## cuprite Cu<sub>2</sub>O in Pn-3m, cubic, migration of the iron interstitial, q = +1, unpaired electrons: 3
HSE results
remark: The search reached its limit of time before it had tried every likely hop, so a lower path is likelier than usual; The lowest form's or the saddle's largest moves, in the smaller cell and then in HSE06, add up to over 0.8 Å, so HSE06's value is less sure
ΔE<sub>m</sub> for 3D migration: 0.82 eV

## HfS1.481Te0.519 in P-3m1, random alloy
HSE results
theoretical band gap in the presence of spin-orbit coupling: 0.84 eV
theoretical min. direct E<sub>g</sub> (sampled k-points): 1.97 eV

## CsF·2H2O in Pmc21
r2SCAN+rVV10 results
heat of formation: -1.5 eV atom⁻¹

## SrSeO4 in P21/c, O vacancy, site 4e at 0.41 0.22 0.12
DD-RSH-CAM results
remark: further charges may be stable
charge-state transition level (2+/0) referenced to the VBM: 3.28 eV
charge-state transition level (2+/0) under the CBM: 5.36 eV

## C28H16Cu2FeN12 in P-1, Si on N's site, site 2i at 0.12 0.09 0.86, in equilibrium with the phases into which the crystal would decompose
r2SCAN+rVV10 with HSE06 band edges results
formation energy (E<sub>F</sub> = E<sub>g</sub>/2): 5.34 eV

## pyrite-type MgTe2 in Pa-3, As on Te's site, in the growth that favours it most
r2SCAN+rVV10 with HSE06 band edges results
formation energy (charge 0, Fermi level at VBM): 1.65 eV
formation energy (charge -1, Fermi level at VBM): 1.70 eV

## β-K<sub>2</sub>CO<sub>3</sub> in C2/c, monoclinic, calcium substituting for potassium (Ca<sub>K</sub>), 4a site at x = 0, y = 0, z = 0, growth conditions giving the lowest defect formation energy
r2SCAN with HSE06 band edges results
remark: further charges may be stable
formation energy (E<sub>F</sub> = E<sub>g</sub>/2): 0.18 eV

## TlAlGeS<sub>3</sub> in P2<sub>1</sub>/m, monoclinic, antisite sulfur on the aluminum sublattice (S<sub>Al</sub>), optimal growth conditions for forming the defect
r2SCAN with HSE06 band edges results
formation energy (E<sub>F</sub> = E<sub>g</sub>/2): 2.67 eV

## As<sub>2</sub>O<sub>3</sub> in P2<sub>1</sub>, monoclinic, layer: kind 1 of 2
r2SCAN+rVV10 results
overall nucleus-to-nucleus thickness of the 2D sheet: 2.15 Å
centre-to-centre layer separation in the crystal: 4.35 Å
distance of closest approach between atoms of different layers: 2.77 Å

## Mg<sub>3</sub>(BO<sub>3</sub>)F<sub>3</sub> in P6<sub>3</sub>/m, hexagonal, oxygen monovacancy (V<sub>O</sub>)
r2SCAN with HSE06 band edges results
remark: further charges may be stable
charge-state transition level (2+/+) referenced to the VBM: 3.39 eV
charge-state transition level (2+/+) under the CBM: 4.20 eV
charge-state transition level (+/0) referenced to the VBM: 3.95 eV
charge-state transition level (+/0) under the CBM: 3.64 eV
charge-state transition level (0/-) referenced to the VBM: 6.94 eV
charge-state transition level (0/-) under the CBM: 0.65 eV

## orthorhombic Zr<sub>3</sub>N<sub>4</sub>(100) surface, outermost layer ZrN, subsurface N, from the bulk band edges
r²SCAN results
ionization energy: 4.8 eV

## CoSb<sub>2</sub>O<sub>3</sub>Br<sub>2</sub> in P-1, triclinic
HSE results
theoretical E<sub>g</sub> (monolayer): 3.62 eV

## ErMoO<sub>4</sub>F in P2<sub>1</sub>/c, monoclinic, magnesium substituting for erbium (Mg<sub>Er</sub>)
r2SCAN with HSE06 band edges results
remark: further charges may be stable; 4f levels left out
charge-state transition level (0/-) referenced to the VBM: 1.48 eV
charge-state transition level (0/-) under the CBM: 3.76 eV

## Be<sub>2</sub>PN<sub>3</sub> in Cmc2<sub>1</sub>, orthorhombic, interstitial hydrogen atom (H<sub>i</sub>)
r2SCAN with HSE06 band edges results
charge-state transition level (+/-) referenced to the VBM: 4.04 eV
charge-state transition level (+/-) under the CBM: 2.28 eV

## Cu<sub>3</sub>PSe<sub>3</sub>S(010) surface in Cm, monoclinic, outermost layer half a plane of CuSe, subsurface CuPSeS, from the bulk band edges
r²SCAN results
ionization energy: 5.4 eV

## Zn<sub>3</sub>V<sub>4</sub>(PO<sub>4</sub>)<sub>6</sub>(010) surface in P-1, triclinic, outermost layer O (out of VO<sub>3</sub>), subsurface VO<sub>2</sub> (out of VO<sub>3</sub>) and P
r2SCAN+U results
surface formation energy: 0.9 J m⁻²

## 6H-ZnSe(10-10) surface, outermost layer half a plane of ZnSe, subsurface ZnSe, from the bulk band edges
HSE results
ionization energy: 6.4 eV
experiment: ZnSe (F-43m): ionisation energy 6.7 eV (approximate)

## Ba2IrCuAl4 in Amm2, (010) surface, ending in Ba2IrCuAl4 over Ba2IrCuAl4
r²SCAN results
work function φ: 3.7 eV

## BaAl4O7 in Pmn21, C on O's site, site 4b at 0.22 0.86 0.33
HSE results
charge-state transition level (4+/3+) referenced to the VBM: 2.16 eV
charge-state transition level (4+/3+) under the CBM: 3.90 eV
charge-state transition level (-/2-) referenced to the VBM: 4.32 eV
charge-state transition level (-/2-) under the CBM: 1.73 eV

## InWO<sub>4</sub>(010) surface in Cmmm, orthorhombic, outermost layer O, subsurface InWO<sub>2</sub>, from the bulk band edges
HSE results
electron affinity: 4.0 eV

## zinc-blende GaSb in F-43m, cubic, vacancy–zinc defect pair (V<sub>Sb</sub>–Zn<sub>Ga</sub>)
r²SCAN results
remark: the host may rearrange around Zn_Ga–v_Sb(-2)
metastable charge-state transition level (-/2-) referenced to the VBM: 0.26 eV

## InAl<sub>2</sub>Sb<sub>3</sub> in Cc, monoclinic, antisite antimony on the indium sublattice (Sb<sub>In</sub>)
r2SCAN+rVV10 with HSE06 band edges results
remark: further charges may be stable
ZPL energy for electron capture by the +1 charge state: 0.87 eV
d<sub>FC</sub> (electron capture, initial charge state +1): 0.12 eV
average phonon energy for electron capture in charge state +1: 24 meV
lower limit on the Huang–Rhys factor for electron capture by a center of charge +1: 4.9
classical barrier height E<sub>b</sub> for radiationless electron capture at defect charge +1: 1.18 eV
vertical emission energy for radiative electron capture by the +1 state: 0.75 eV

## Co0.5Rh0.5Al in Pm-3m, random alloy
r²SCAN results
average nearest-neighbor distance d(Co–Al): 2.51 Å
average nearest-neighbor distance d(Rh–Al): 2.55 Å

## Cu<sub>2</sub>ZnSiSeS<sub>3</sub>(110) surface in Cm, monoclinic, outermost layer half a plane of Zn, subsurface S, from the bulk band edges
HSE results
ionization energy: 5.9 eV